Simulation summary

[r2SCAN on r2SCAN+rVV10 geometries] hydrogenated amorphous silicon carbonitride (SiCN:H) with 21% H (modelled as Si46N32C26H28), reaction Si-H + HCl → Si-Cl + H2 of one molecule with one Si-H bond, at one 1.5 Å bond picked as typical, with the attacked Si bonded to H at 1.50, C at 1.82, C at 1.84 and C at 1.88 Å, and the leaving H to 1 Si (remark: barely checked against measurements; the glass is a bond-switching model; other bonds change too; this glass's gap and easiest reactions may be those of defects; probably about 0.2 eV too low, to judge by coupled cluster on molecules): transition-state energy (relative to the free gas and the empty glass) = 1.62 eV, activation barrier (from the molecule's lowest state beside the bond) = 0.56 eV
[r2SCAN+rVV10] La2O3 (amorphous), reaction La-O + HCl → La-Cl + H-O of one molecule with one La-O bond, at one 2.78 Å bond picked for a low transition state and for a low product, with the attacked La bonded to 7 O, and the leaving O to 4 La at angles of 83°, 103° and 163° to the bond, before the molecule comes (remark: a learned potential made the glass): Bader charge of the attacked La = 2.12 e, Bader charge of the leaving O = -1.39 e
[r2SCAN+rVV10] H-terminated Si0.5Ge0.5(100)-(2×1) (one H per dimer atom), band of the bend of SiH bonded to two Ge and Si (mixed with the bend of SiH bonded to three Ge; 5 modes per cell), supercell cross-section 1.2 nm² (remark: not checked against measurements; one random arrangement of the alloy): infrared intensity (per cell, field normal to the surface) = 0.5 km/mol
[TASK] near-interface V_N, Si3N4 on the polar faces of Al0.25Ga0.75N, a-Si3N4, 1.2 Å from interface 1 on metal-polar Al0.25Ga0.75N(0001) (remark: one site in one model; shallow levels aren't counted): stable charge with the Fermi level at the VBM of Al0.25Ga0.75N = 3 e, stable charge with the Fermi level at the CBM of Al0.25Ga0.75N = -1 e
[RPBE//r2SCAN+rVV10] α-cristobalite SiO2(101) surface with 4.9 single silanol groups/nm², reaction O-Sn(NMe2)3* + H2 → O-SnH(NMe2)2* + HNMe2 (co-reactant's ligand exchange; following O-H* + Sn(NMe2)4 → O-Sn(NMe2)3* + HNMe2; the grafted Sn is bonded to one O of the surface), slab area 1.63 nm² per cell (remark: r2SCAN+rVV10 missed its lab check on barriers): activation barrier (from the adsorbed state) = 0.97 eV, transition-state energy (relative to the separated reactants) = 1.04 eV, reverse barrier (from the adsorbed products) = 1.03 eV, overall barrier (largest rise from any state to a later one, desorption included) = 1.04 eV
[r²SCAN] hexagonal germanium oxide, B_{Ge}, charge -1, C2 symmetry, local vibrational mode: the 4th highest of 4, mostly of atoms other than the defect's B, in a phonon gap (remark: its lab check passed, but had no case like this): isotope shift of the harmonic wavenumber (¹⁰B in place of ¹¹B at the defect's B) = 1.0 cm-1
[r2SCAN+rVV10] clean Si(111)-(2×2) with adatoms, reaction PCl3(g) → PCl2* + Cl* (dissociative adsorption; PCl2 goes to the Si adatom and Cl to the Si rest atom) at an adatom and the nearest rest atom (bare Si and bare Si), periodic surface cell, 1.54 nm²: zero-point correction to the activation barrier (from the adsorbed state) = 0.02 eV, zero-point correction to the transition-state energy (relative to the separated reactants) = 0.03 eV, zero-point correction to the adsorption energy before reaction = 0.01 eV, zero-point correction to the reaction energy (from the separated reactants to the product) = 0.05 eV
[r2SCAN+rVV10 on rev-vdW-DF2 geometries] pristine (111) facet of Pt, ordered monolayer of C6H6O (R-OH → RO* + ½ H2, R = phenyl), molecular coverage 3.75 nm⁻², 1 per periodic cell (remark: this kind of calculation missed its lab check; such changes were mostly too negative): change in work function on coating = -2.01 eV
[r²SCAN] an extra Si atom in amorphous Ni50Ta50, relaxed from the largest voids, mean over sites (remark: not checked against measurements; a learned potential made the glass): solution energy (against bulk Si) = -0.68 eV
[TASK] O vacancy with extra NH, near the a-La2O3/a-SiO2 interface, depth in a-La2O3 = 0.5 Å, relative to interface 1 (remark: one site in one model; shallow levels aren't counted; the passivant doesn't stay bonded at the defect; includes a wider rearrangement of the stack; its depth differs with its charge): stable charge with the Fermi level at the VBM of amorphous La2O3 = 5 e, stable charge with the Fermi level at the CBM of amorphous La2O3 = -2 e
[r2SCAN on HSE06 geometries] wurtzite aluminium nitride, Fe_{Al}, charge 0, spin 5/2, about C3v symmetry, nucleus: N with 3 Al at 1.88 Å and 1 Fe at 1.97 Å, 1.97 Å from the atom with the most spin: quadrupole coupling eQVzz/h of ¹⁴N = 0.34 MHz, net spin on the atom (in its Voronoi cell) = 0.193 electrons
[r²SCAN] Si vacancy containing 4 H atoms close to the interface between Si3N4 and the underlying Si(001), 1.2 angstroms inside the silicon from interface 1 (remark: one site in one model; includes a wider rearrangement of the stack; the carrier is trapped on other atoms nearby; not checked against measurements): binding energy (positive if bound) relative to 4 separate atoms of interstitial H 8.5 Å into the Si (Fermi level at mid-gap of Si) = 7.29 eV, binding energy (positive if bound) relative to 4 separate atoms of interstitial H 8.5 Å into the Si (Fermi level at the CBM of Si) = 7.31 eV